When rhombohedral Th2BaO2N2 [R-3m] is calculated with r2SCAN, the density is 8.83 g/cm³, the energy above competing phases is 46 meV/atom and the cohesive energy is 6.74 eV/atom.
When orthorhombic DyZr3N2 (dysprosium zirconium nitride) [Amm2] is calculated with r2SCAN (remark: 4f levels left out), the computed band gap is 0.0 eV.
We ran r2SCAN+rVV10 on monoclinic BiTeS4 [C2] and found that its formation energy is -0.2 eV/atom.
When hexagonal Hf3PtC2 (hafnium platinum carbide) [P63/mmc] is calculated with r2SCAN, the magnetic moment is 0.0 μB/atom.
We ran r2SCAN+U+rVV10 on MnRhO2(SeO3) [P21/c] and found that its formation energy is -1.3 eV/atom.
We ran r2SCAN on trigonal Sr2Mg12Pb7 intermetallic [P-3] and found that its formation energy is -0.3 eV/atom.
We ran r2SCAN on trigonal Sc2WO6 (scandium tungsten oxide) [P-31m] and found that its magnetic moment is 0.0 μB/atom.
We ran r2SCAN on monoclinic Ba2GaO3 (barium gallium oxide) [P21/c] and found that its volume is 19 Å³/atom.